* HfTiSnO6 (hafnium titanium tin oxide) in No. 149: PBEsol low-frequency dielectric constant 34.4
* ZnCdSn2O6 (zinc cadmium tin oxide) in No. 146: r2SCAN+D3(BJ) low-frequency dielectric constant 14.7